Relaxed structures from a DFT study of one added water molecule (whole or as two hydroxyls) in amorphous In-Zn oxide (In:Zn = 2:1)

They can include metastable forms and reference structures, such as a clean host or a free molecule. Learned potentials proposed many of the starting structures, and made any amorphous part.

A periodic cell (H2In48O97Zn24), relaxed in r2SCAN:
171
Lattice="13.0828 0 0 0 13.0828 0 0 0 13.0828" pbc="T T T"
Zn 9.685 3.746 0.14
O 6.092 7.808 0.231
O 5.18 11.61 0.401
O 10.522 1.921 0.489
O 0.055 7.899 0.605
O 0.323 3.057 0.71
O 7.883 12.85 0.744
O 10.982 5.045 0.934
O 3.1 9.122 0.912
O 8.086 9.767 0.948
O 2.253 0.151 1.081
O 5.246 1.556 1.068
O 8.136 3.02 1.147
O 3.064 3.293 1.094
O 10.316 7.93 1.079
O 10.664 10.861 1.142
O 0.418 11.06 1.081
O 5.362 5.243 1.357
Zn 4.195 12.964 1.525
Zn 1.664 1.907 1.635
O 8.039 6.393 1.663
O 1.195 5.507 1.915
In 6.599 10.964 1.873
In 7.134 1.247 2.053
In 3.325 5.362 2.06
In 12.607 4.28 2.239
In 7.168 4.494 2.227
In 5.925 7.335 2.257
Zn 10.262 1.701 2.39
Zn 0.398 7.348 2.442
In 9.679 9.488 2.434
Zn 1.842 11.752 2.351
In 10.061 6.314 2.463
In 12.027 11.576 2.468
Zn 4.467 2.606 2.666
O 3.945 7.137 2.998
O 3.542 11.154 3.019
O 6.05 12.652 2.968
In 3.247 9.09 3.062
O 6.072 9.296 3.105
O 11.341 3.069 3.226
O 11.123 0.145 3.341
O 3.694 0.944 3.446
O 6.34 2.845 3.383
O 12.086 6.155 3.404
O 1.193 8.705 3.513
H 2.739 1.051 3.627
O 8.67 1.252 3.644
O 1.174 2.048 3.574
O 8.499 10.911 3.587
O 3.62 4.069 3.794
O 9.076 4.882 3.783
O 6.361 5.838 3.838
O 0.512 11.992 3.825
O 9.327 7.882 3.908
O 11.36 9.962 3.853
In 12.854 0.824 4.527
Zn 0.254 10.05 4.494
In 4.605 12.357 4.507
In 9.474 12.515 4.533
In 8.055 6.45 4.798
Zn 2.282 3.045 4.881
In 10.294 3.601 4.933
In 7.184 9.838 4.859
In 7.256 2.035 5.144
In 4.968 4.934 5.084
In 12.913 6.067 5.343
Zn 10.529 8.846 5.259
H 2.693 8.158 5.446
O 3.37 8.869 5.36
O 11.436 1.956 5.687
O 1.102 4.319 5.806
O 6.74 7.955 5.764
O 5.758 11.011 5.758
O 5.692 0.914 5.874
O 3.079 12.056 5.883
O 6.249 3.763 6.237
O 8.88 2.773 6.324
O 11.518 4.71 6.253
O 11.56 7.611 6.327
O 8.924 9.579 6.285
O 10.834 12.215 6.304
O 8.302 12.932 6.282
O 3.167 2.284 6.441
O 0.479 10.32 6.398
O 1.251 7.051 6.466
O 0.508 0.72 6.559
O 4.111 6.064 6.562
O 8.602 6.005 6.721
In 4.9 7.985 6.777
In 2.577 10.325 6.896
In 12.85 2.993 6.976
Zn 12.659 11.999 7.084
In 2.514 0.445 7.207
In 10.09 1.093 7.177
Zn 0.042 8.479 7.194
In 6.248 12.47 7.206
In 5.013 2.416 7.518
In 2.234 5.417 7.478
In 8.127 8.017 7.503
In 9.277 11.268 7.601
In 7.868 4.192 7.72
In 10.749 6.051 7.719
O 3.652 8.968 8.036
O 4.619 0.356 8.311
O 11.559 2.006 8.453
O 0.927 3.881 8.519
O 6.347 8.225 8.546
O 7.274 11.19 8.457
O 3.841 3.904 8.585
O 2.412 11.596 8.602
O 6.855 2.56 8.654
O 9.79 4.41 8.739
O 9.476 7.268 8.871
O 0.674 8.979 8.889
O 9.583 13.003 8.851
O 12.363 6.123 9.024
O 10.257 10.134 9.035
O 12.647 12.186 9.046
O 1.954 1.09 9.261
Zn 2.353 2.92 9.426
O 2.483 6.351 9.436
O 7.282 5.183 9.633
In 12.97 1.075 9.818
Zn 10.517 3.036 9.898
In 3.608 8.219 9.943
Zn 12.865 4.545 10.018
In 1.107 10.661 9.999
Zn 6.739 6.974 10.073
In 6.677 10.003 10.089
In 3.497 12.835 10.051
In 0.563 7.345 10.194
Zn 8.295 12.987 10.245
In 4.003 4.994 10.339
Zn 9.134 5.444 10.353
In 10.034 8.492 10.414
In 11.064 11.565 10.361
In 7.097 3.176 10.664
O 4.714 9.879 10.708
O 12.194 2.939 10.849
O 4.937 6.782 10.799
O 7.805 8.426 10.941
O 2.024 8.642 11.25
O 2.676 3.552 11.291
O 9.163 3.58 11.311
O 11.969 8.12 11.26
O 7.351 11.565 11.312
O 7.47 1.267 11.424
O 4.581 0.762 11.468
O 12.791 10.966 11.479
O 2.484 11.597 11.47
O 5.423 3.976 11.614
O 9.921 12.81 11.596
O 0.206 5.63 11.678
O 0.132 0.644 11.811
O 9.624 6.627 11.782
O 10.219 10.002 11.804
Zn 6.184 12.945 12.244
In 4.236 2.513 12.545
In 3.822 10.321 12.529
Zn 9.012 1.18 12.625
Zn 12.208 2.016 12.631
In 11.606 6.611 12.693
Zn 1.021 12.307 12.694
In 1.571 4.525 12.837
Zn 5.025 6.287 12.752
In 8.98 11.304 12.809
In 12.108 9.669 12.944
O 3.019 6.112 13.022
In 8.197 7.785 13.032
Zn 1.981 7.83 13.074

A periodic cell (H2In48O97Zn24), relaxed in HSE06:
171
Lattice="13.0828 0 0 0 13.0828 0 0 0 13.0828" pbc="T T T"
Zn 9.67 3.742 0.143
O 6.11 7.795 0.254
O 5.178 11.599 0.393
O 10.522 1.929 0.484
O 0.029 7.914 0.608
O 0.329 3.071 0.709
O 7.898 12.872 0.727
O 10.972 5.067 0.933
O 3.084 9.152 0.888
O 8.083 9.781 0.952
O 2.257 0.153 1.076
O 5.258 1.561 1.058
O 3.074 3.292 1.087
O 10.278 7.922 1.101
O 0.386 11.086 1.077
O 8.132 3.028 1.17
O 10.658 10.848 1.155
O 5.351 5.245 1.369
Zn 4.203 12.975 1.506
Zn 1.67 1.916 1.643
O 8.03 6.377 1.678
O 1.191 5.498 1.928
In 6.572 10.937 1.862
In 7.137 1.24 2.05
In 3.32 5.365 2.07
In 12.583 4.3 2.212
In 7.15 4.494 2.224
In 5.932 7.328 2.271
Zn 1.831 11.767 2.346
Zn 10.276 1.702 2.397
Zn 0.377 7.345 2.443
In 9.67 9.488 2.441
In 10.044 6.313 2.476
In 12.011 11.566 2.481
Zn 4.476 2.606 2.666
O 6.047 12.63 2.939
O 3.947 7.157 2.964
In 3.221 9.086 3.039
O 3.525 11.136 3.028
O 6.115 9.282 3.104
O 11.341 3.091 3.223
O 11.126 0.139 3.357
O 3.71 0.935 3.442
O 6.35 2.841 3.378
O 12.082 6.152 3.413
O 1.195 8.701 3.504
H 2.758 1.051 3.622
O 8.659 1.236 3.643
O 1.203 1.995 3.591
O 8.526 10.899 3.617
O 3.63 4.078 3.799
O 9.094 4.898 3.814
O 0.499 11.982 3.82
O 6.361 5.837 3.853
O 9.311 7.88 3.916
O 11.366 9.943 3.851
In 12.866 0.807 4.539
Zn 0.256 10.045 4.494
In 4.61 12.339 4.484
In 9.47 12.517 4.539
In 8.051 6.449 4.808
Zn 2.284 3.046 4.884
In 10.311 3.607 4.938
In 7.197 9.834 4.864
In 7.266 2.051 5.137
In 4.976 4.925 5.092
In 12.896 6.054 5.349
Zn 10.515 8.84 5.265
H 2.704 8.166 5.443
O 3.381 8.869 5.363
O 11.461 1.965 5.685
O 5.789 11.035 5.73
O 1.088 4.307 5.809
O 6.733 7.962 5.772
O 5.727 0.928 5.887
O 3.128 12.056 5.904
O 6.259 3.767 6.234
O 8.893 2.767 6.311
O 11.512 4.715 6.268
O 11.561 7.603 6.331
O 8.917 9.577 6.313
O 10.837 12.218 6.311
O 8.317 12.91 6.285
O 3.187 2.275 6.439
O 0.512 10.31 6.399
O 1.239 7.024 6.456
O 0.524 0.696 6.553
O 4.105 6.057 6.551
O 8.585 6.013 6.729
In 4.897 7.969 6.779
In 2.602 10.332 6.896
In 12.847 3.004 6.979
Zn 12.667 11.989 7.089
In 2.526 0.45 7.196
In 10.107 1.087 7.165
Zn 0.063 8.47 7.187
In 6.249 12.471 7.193
In 5.028 2.412 7.513
In 2.226 5.423 7.475
In 8.121 8.013 7.508
In 9.265 11.283 7.612
In 7.879 4.198 7.72
In 10.756 6.064 7.734
O 3.651 8.954 8.033
O 4.622 0.361 8.312
O 11.572 2.003 8.439
O 0.934 3.887 8.507
O 6.35 8.224 8.54
O 7.255 11.21 8.469
O 6.858 2.588 8.647
O 3.857 3.889 8.587
O 2.413 11.598 8.6
O 9.792 4.424 8.735
O 9.571 13.028 8.833
O 9.489 7.294 8.865
O 0.65 8.981 8.899
O 12.366 6.122 9.034
O 10.216 10.163 9.068
O 12.639 12.185 9.056
O 1.945 1.096 9.252
Zn 2.357 2.926 9.419
O 2.487 6.339 9.423
O 7.288 5.193 9.632
In 12.967 1.071 9.808
Zn 10.52 3.045 9.886
In 3.599 8.2 9.937
Zn 12.895 4.551 10.028
In 1.104 10.664 9.98
In 3.482 12.857 10.04
Zn 6.722 6.982 10.075
In 6.674 10.007 10.092
In 0.543 7.353 10.197
Zn 8.294 12.975 10.239
In 4.014 4.979 10.324
Zn 9.126 5.448 10.36
In 10.016 8.503 10.426
In 11.074 11.554 10.376
In 7.106 3.178 10.652
O 4.723 9.83 10.721
O 12.198 2.937 10.827
O 4.92 6.764 10.801
O 7.796 8.435 10.948
O 2.018 8.611 11.231
O 2.679 3.571 11.293
O 9.159 3.589 11.305
O 11.949 8.115 11.261
O 7.347 11.559 11.315
O 7.478 1.274 11.403
O 2.488 11.591 11.445
O 4.557 0.755 11.476
O 12.799 10.942 11.465
O 5.423 3.946 11.586
O 9.916 12.784 11.586
O 0.203 5.638 11.697
O 0.102 0.63 11.793
O 9.612 6.642 11.791
O 10.223 9.998 11.824
Zn 6.19 12.956 12.235
In 4.242 2.516 12.54
In 3.823 10.332 12.509
Zn 9.018 1.159 12.621
Zn 12.215 2.03 12.62
In 11.593 6.627 12.696
Zn 1.021 12.311 12.681
In 1.579 4.535 12.842
Zn 5 6.315 12.768
In 8.973 11.298 12.809
In 12.106 9.684 12.945
In 8.199 7.785 13.048
O 3.006 6.12 13.054
Zn 1.968 7.845 13.068

A periodic cell (H2In48O97Zn24), relaxed in r2SCAN:
171
Lattice="13.0828 0 0 0 13.0828 0 0 0 13.0828" pbc="T T T"
Zn 9.717 3.733 0.204
O 6.052 7.852 0.282
O 5.181 11.458 0.364
O 10.514 1.87 0.455
O 0.055 7.858 0.57
O 0.331 2.988 0.693
O 3.082 8.932 0.849
O 7.717 12.659 0.878
O 11.028 4.992 0.955
O 8.119 9.706 0.972
O 5.196 1.462 1.103
O 8.105 3.028 1.12
O 3.078 3.249 1.063
O 10.37 7.874 1.135
O 0.383 11.075 1.086
O 2.34 0.173 1.159
O 10.657 10.825 1.153
O 5.326 5.278 1.323
Zn 4.23 12.762 1.509
O 8.053 6.372 1.649
Zn 1.687 1.885 1.674
O 1.162 5.437 1.896
In 6.654 10.97 1.882
In 7.123 1.255 1.985
In 3.291 5.361 2.017
In 7.128 4.522 2.175
Zn 10.187 1.647 2.349
In 12.665 4.108 2.327
In 5.851 7.389 2.292
Zn 0.268 7.223 2.391
In 9.681 9.438 2.439
Zn 1.74 11.846 2.372
In 10.059 6.237 2.475
In 11.984 11.568 2.48
Zn 4.434 2.63 2.566
O 3.382 11.003 2.77
In 2.957 8.943 2.989
O 5.719 12.523 3.046
O 3.891 7.093 3.059
O 11.147 3.086 3.163
O 6.093 9.338 3.176
O 11.097 0.15 3.337
O 6.316 2.873 3.338
O 12.055 6.04 3.435
O 0.923 2.286 3.477
O 0.973 8.592 3.52
O 8.587 1.181 3.6
O 8.5 10.909 3.572
O 3.571 4.047 3.717
H 4.77 0.615 3.798
O 9.026 4.87 3.814
O 6.321 5.857 3.802
O 3.924 1.128 3.877
O 9.245 7.887 3.95
O 11.294 9.975 3.891
O 0.463 11.992 3.854
In 12.846 0.835 4.518
Zn 0.16 10.006 4.514
In 4.502 11.337 4.474
In 9.479 12.487 4.538
H 3.854 1.45 4.84
Zn 2.181 3.095 4.784
In 8.003 6.401 4.832
In 7.339 9.713 4.875
In 10.303 3.623 4.952
In 4.959 4.83 5.005
In 7.301 2.127 5.096
O 3.579 9.351 5.079
Zn 10.493 8.811 5.287
In 12.904 6.072 5.356
O 11.458 1.96 5.674
O 1.086 4.306 5.816
O 6.686 7.883 5.809
O 5.982 10.909 5.867
O 3.155 11.994 5.891
O 5.847 1.063 6.006
O 3.284 2.201 6.176
O 6.311 3.84 6.216
In 4.611 7.96 6.234
O 8.916 2.761 6.333
O 11.517 4.703 6.283
O 11.532 7.592 6.334
O 10.88 12.201 6.3
O 8.37 12.869 6.306
O 4.026 5.988 6.409
O 8.922 9.522 6.368
O 0.452 10.299 6.392
O 0.571 0.714 6.521
O 1.19 7.011 6.54
O 8.612 5.986 6.747
In 2.535 10.251 6.872
In 12.852 2.988 6.978
In 2.588 0.43 7.145
Zn 12.689 11.999 7.086
In 10.117 1.059 7.172
Zn 0.007 8.46 7.196
In 6.271 12.511 7.171
In 5.064 2.426 7.498
In 2.224 5.402 7.467
In 8.043 7.956 7.558
In 9.282 11.267 7.618
In 7.895 4.182 7.744
In 10.742 6.05 7.742
O 3.638 8.782 7.834
O 4.578 0.362 8.276
O 11.598 1.971 8.435
O 0.952 3.836 8.516
O 3.844 3.846 8.547
O 6.887 2.549 8.646
O 7.298 11.432 8.629
O 2.447 11.488 8.609
O 6.41 8.312 8.724
O 9.809 4.383 8.776
O 9.456 7.231 8.908
O 0.643 8.949 8.881
O 9.664 12.995 8.885
O 12.371 6.072 9.023
O 12.676 12.144 9.048
O 10.211 10.11 9.061
O 1.976 1.029 9.203
Zn 2.366 2.859 9.414
O 2.513 6.291 9.421
O 7.305 5.139 9.692
In 13.007 1.027 9.805
In 3.682 8.164 9.792
Zn 10.551 2.976 9.868
Zn 12.879 4.497 10.009
In 1.134 10.59 10.017
In 3.506 12.747 10.022
Zn 6.773 6.945 10.133
In 6.699 9.959 10.11
Zn 8.189 12.824 10.133
In 0.573 7.303 10.165
In 4.011 4.93 10.342
Zn 9.155 5.386 10.383
In 10.017 8.46 10.445
In 11.07 11.537 10.353
O 4.694 9.844 10.642
In 7.089 3.095 10.66
O 12.218 2.884 10.841
O 4.942 6.728 10.796
O 7.839 8.378 11.046
O 11.962 8.064 11.25
O 2.086 8.591 11.158
O 9.188 3.375 11.334
O 2.666 3.477 11.271
O 7.45 1.148 11.378
O 7.376 11.458 11.383
O 4.589 0.647 11.465
O 12.799 10.916 11.479
O 2.492 11.539 11.495
O 5.398 3.842 11.581
O 9.933 12.759 11.606
O 0.221 5.592 11.658
O 0.191 0.614 11.804
O 9.631 6.521 11.83
O 10.227 9.979 11.824
Zn 9.167 1.333 12.259
Zn 6.189 12.825 12.253
In 4.202 2.395 12.514
In 3.817 10.179 12.499
Zn 12.223 1.956 12.627
In 11.614 6.545 12.69
Zn 1.011 12.233 12.67
In 1.546 4.447 12.814
Zn 4.963 6.377 12.756
In 8.993 11.304 12.843
In 12.085 9.626 12.94
O 2.985 6.038 12.977
Zn 1.926 7.734 12.96
In 8.187 7.755 13.07

A periodic cell (H2In48O97Zn24), relaxed in HSE06:
171
Lattice="13.0828 0 0 0 13.0828 0 0 0 13.0828" pbc="T T T"
In 8.194 7.752 0.005
Zn 9.717 3.735 0.196
O 6.072 7.816 0.303
O 10.519 1.877 0.447
O 5.181 11.463 0.374
O 0.031 7.87 0.57
O 0.345 3.007 0.685
O 3.066 8.969 0.833
O 7.721 12.656 0.897
O 11.028 5.007 0.957
O 8.112 9.713 0.98
O 5.223 1.466 1.094
O 8.106 3.054 1.12
O 3.095 3.243 1.058
O 0.346 11.1 1.077
O 2.347 0.175 1.166
O 10.344 7.87 1.153
O 10.646 10.816 1.164
O 5.32 5.261 1.339
Zn 4.236 12.775 1.517
Zn 1.696 1.894 1.681
O 8.061 6.36 1.659
O 1.166 5.431 1.911
In 6.651 10.976 1.889
In 7.153 1.285 1.954
In 3.291 5.363 2.028
In 7.123 4.536 2.172
In 12.651 4.127 2.299
In 5.861 7.391 2.305
Zn 10.219 1.646 2.351
Zn 0.264 7.228 2.393
In 9.67 9.438 2.445
Zn 1.726 11.841 2.351
In 10.057 6.238 2.484
In 11.965 11.558 2.489
Zn 4.463 2.647 2.562
O 3.35 10.983 2.801
O 3.899 7.108 3.025
In 2.96 8.939 2.983
O 5.686 12.49 3.057
O 11.161 3.1 3.165
O 6.124 9.331 3.173
O 11.093 0.14 3.349
O 6.346 2.88 3.326
O 12.059 6.042 3.439
O 0.933 2.256 3.486
O 0.99 8.599 3.506
O 8.58 1.178 3.59
O 8.514 10.899 3.597
O 3.591 4.063 3.725
H 4.781 0.603 3.782
O 9.052 4.892 3.841
O 6.33 5.868 3.814
O 0.447 11.992 3.839
O 3.962 1.149 3.873
O 11.304 9.957 3.883
O 9.237 7.888 3.955
In 12.854 0.827 4.52
Zn 0.175 10.011 4.508
In 4.489 11.318 4.478
In 9.466 12.494 4.537
H 3.891 1.459 4.832
Zn 2.188 3.096 4.777
In 8.008 6.41 4.84
In 7.335 9.718 4.887
In 10.315 3.622 4.951
In 4.968 4.848 5.014
In 7.304 2.139 5.085
O 3.592 9.339 5.098
Zn 10.484 8.811 5.289
In 12.884 6.053 5.359
O 11.474 1.964 5.67
O 1.077 4.295 5.815
O 6.683 7.893 5.822
O 5.982 10.919 5.857
O 3.18 11.99 5.916
O 5.886 1.075 6.033
O 3.304 2.195 6.166
O 6.311 3.845 6.209
O 8.922 2.755 6.314
O 11.509 4.701 6.29
O 11.527 7.582 6.333
In 4.617 7.965 6.261
O 10.876 12.204 6.305
O 8.375 12.848 6.298
O 4.019 5.999 6.399
O 8.915 9.528 6.382
O 0.483 10.289 6.39
O 0.583 0.697 6.508
O 1.172 6.984 6.527
O 8.595 5.997 6.755
In 2.556 10.26 6.886
In 12.849 2.993 6.975
In 2.596 0.446 7.125
Zn 12.692 11.989 7.087
In 10.127 1.053 7.156
Zn 0.023 8.452 7.181
In 6.264 12.504 7.166
In 5.076 2.423 7.496
In 2.215 5.408 7.459
In 8.055 7.962 7.561
In 9.27 11.282 7.626
In 7.9 4.189 7.739
In 10.746 6.056 7.75
O 3.636 8.778 7.854
O 4.565 0.364 8.271
O 11.608 1.965 8.415
O 0.958 3.839 8.499
O 3.858 3.825 8.545
O 6.887 2.58 8.643
O 7.276 11.439 8.633
O 2.442 11.473 8.629
O 6.442 8.322 8.734
O 9.805 4.393 8.767
O 9.473 7.25 8.903
O 0.591 8.946 8.891
O 9.639 13.023 8.864
O 12.367 6.06 9.029
O 10.159 10.137 9.094
O 12.655 12.141 9.055
O 1.962 1.035 9.186
Zn 2.365 2.864 9.41
O 2.519 6.273 9.405
O 7.312 5.146 9.693
In 12.998 1.017 9.788
Zn 10.554 2.979 9.843
In 3.666 8.14 9.807
Zn 12.91 4.495 10.015
In 1.133 10.568 10.014
In 3.475 12.769 10.012
Zn 6.762 6.951 10.14
In 6.695 9.955 10.12
Zn 8.178 12.815 10.129
In 0.541 7.305 10.162
In 4.025 4.912 10.318
Zn 9.151 5.39 10.382
In 11.073 11.524 10.365
In 10 8.467 10.456
In 7.099 3.094 10.65
O 4.706 9.779 10.677
O 12.22 2.876 10.812
O 4.93 6.702 10.797
O 7.84 8.378 11.066
O 2.056 8.56 11.133
O 9.189 3.362 11.32
O 2.673 3.495 11.272
O 11.935 8.054 11.253
O 7.447 1.151 11.373
O 7.362 11.452 11.386
O 4.557 0.645 11.465
O 12.798 10.889 11.467
O 2.493 11.527 11.482
O 5.4 3.816 11.555
O 9.914 12.735 11.592
O 0.22 5.595 11.671
O 0.156 0.597 11.781
O 9.624 6.515 11.843
O 10.228 9.976 11.84
Zn 9.185 1.329 12.232
Zn 6.181 12.832 12.248
In 4.212 2.397 12.512
In 3.827 10.202 12.501
Zn 12.239 1.976 12.61
Zn 0.999 12.229 12.649
In 11.605 6.553 12.692
In 1.562 4.462 12.815
Zn 4.953 6.372 12.769
In 8.979 11.295 12.842
In 12.074 9.634 12.944
O 2.976 6.05 13.012
Zn 1.918 7.754 12.959

A periodic cell (In48O96Zn24), relaxed in r2SCAN:
168
Lattice="13.0828 0 0 0 13.0828 0 0 0 13.0828" pbc="T T T"
Zn 9.744 3.707 0.21
O 6.1 7.494 0.26
O 5.167 11.464 0.342
O 10.541 1.844 0.46
O 0.1 7.842 0.564
O 0.324 2.987 0.708
O 3.102 8.973 0.857
O 7.731 12.638 0.875
O 3.031 3.227 0.982
O 11.039 4.982 0.97
O 8.092 9.651 0.957
O 5.216 1.503 1.069
O 10.381 7.862 1.14
O 0.378 11.07 1.069
O 2.361 0.168 1.174
O 8.201 2.931 1.235
O 10.648 10.797 1.155
O 5.314 4.889 1.459
Zn 4.248 12.805 1.505
Zn 1.702 1.881 1.674
O 8.097 6.316 1.692
O 1.158 5.44 1.923
In 6.638 10.947 1.853
In 7.082 1.163 2.079
In 3.253 5.394 2.069
Zn 4.658 2.974 2.266
In 12.658 4.112 2.326
In 7.278 4.453 2.3
In 5.915 7.336 2.297
Zn 1.745 11.812 2.344
Zn 10.15 1.663 2.356
Zn 0.302 7.251 2.401
In 9.668 9.421 2.444
In 10.096 6.241 2.508
In 11.976 11.554 2.471
O 3.432 11.071 2.788
O 3.946 7.106 3.034
In 3.045 8.997 2.994
O 5.751 12.57 2.976
O 6.124 9.29 3.129
O 11.174 3.063 3.191
O 11.093 0.137 3.329
O 6.337 2.831 3.419
O 12.072 6.057 3.435
O 0.988 2.201 3.497
O 1.046 8.624 3.491
O 8.596 1.138 3.643
O 8.494 10.887 3.579
O 3.592 3.946 3.677
O 9.039 4.853 3.847
O 6.338 5.828 3.826
O 0.465 11.966 3.83
O 11.301 9.953 3.891
O 9.262 7.862 3.959
In 12.844 0.807 4.506
Zn 0.181 9.995 4.499
In 4.549 11.561 4.464
In 9.498 12.453 4.551
Zn 2.254 2.98 4.804
In 8.009 6.403 4.861
In 7.304 9.704 4.875
In 10.301 3.584 4.976
In 4.994 4.701 4.981
O 3.634 9.387 5.06
In 7.31 2.022 5.164
Zn 10.5 8.801 5.301
In 12.906 6.028 5.36
O 11.455 1.924 5.679
O 1.086 4.26 5.762
O 6.668 7.88 5.817
O 5.99 10.968 5.826
O 3.107 12.048 5.826
O 5.782 1.01 6.006
O 6.329 3.785 6.249
In 4.562 7.896 6.164
O 11.514 4.68 6.295
O 4.022 5.917 6.323
O 11.547 7.574 6.337
O 10.876 12.16 6.31
O 8.374 12.897 6.313
O 3.208 2.298 6.352
O 8.921 2.737 6.37
O 8.907 9.506 6.367
O 0.485 10.278 6.38
O 0.56 0.687 6.515
O 1.212 6.979 6.514
O 8.598 5.975 6.773
In 2.587 10.265 6.815
In 12.873 2.956 6.959
In 2.589 0.448 7.135
Zn 12.705 11.971 7.075
In 10.133 1.039 7.189
Zn 0.052 8.436 7.177
In 6.285 12.505 7.207
In 2.242 5.35 7.422
In 5.055 2.407 7.509
In 8.026 7.947 7.576
In 9.286 11.243 7.625
In 7.893 4.161 7.771
In 10.747 6.041 7.75
O 3.649 8.757 7.791
O 4.587 0.334 8.289
O 11.607 1.968 8.441
O 0.957 3.829 8.496
O 3.873 3.864 8.559
O 7.316 11.399 8.626
O 2.455 11.478 8.563
O 6.865 2.545 8.694
O 9.807 4.371 8.789
O 6.413 8.301 8.763
O 9.457 7.223 8.913
O 0.622 8.935 8.885
O 9.672 12.973 8.896
O 12.366 6.065 9.043
O 12.679 12.135 9.042
O 10.222 10.096 9.068
O 1.98 1.015 9.206
Zn 2.389 2.845 9.36
O 2.501 6.302 9.371
O 7.31 5.137 9.724
In 13.012 1.027 9.799
In 3.712 8.168 9.768
Zn 10.554 2.977 9.89
Zn 12.9 4.488 10.003
In 1.115 10.603 9.964
In 3.511 12.725 10.002
In 6.715 9.95 10.125
Zn 6.755 6.941 10.184
In 0.593 7.296 10.166
Zn 8.216 12.839 10.165
In 3.971 4.969 10.311
Zn 9.165 5.382 10.392
In 10.034 8.445 10.449
In 11.068 11.534 10.356
O 4.696 9.874 10.619
In 7.081 3.124 10.701
O 12.225 2.885 10.845
O 4.924 6.723 10.812
O 7.852 8.369 11.075
O 2.669 3.482 11.224
O 2.125 8.568 11.163
O 11.977 8.048 11.261
O 4.598 0.651 11.434
O 7.446 1.168 11.406
O 9.183 3.394 11.365
O 7.377 11.464 11.382
O 12.805 10.903 11.466
O 2.47 11.545 11.458
O 9.915 12.748 11.613
O 5.394 3.946 11.664
O 0.257 5.579 11.661
O 0.198 0.614 11.796
O 9.664 6.505 11.839
O 10.245 9.969 11.822
Zn 9.137 1.298 12.342
Zn 6.192 12.831 12.254
In 4.173 2.386 12.453
In 3.784 10.196 12.463
Zn 12.235 1.951 12.629
Zn 0.981 12.211 12.642
In 11.651 6.527 12.701
In 1.569 4.423 12.815
Zn 5.098 5.933 12.77
In 8.99 11.267 12.842
In 12.105 9.603 12.934
O 3.05 5.986 13.033
Zn 2.012 7.705 12.967
In 8.227 7.681 13.077
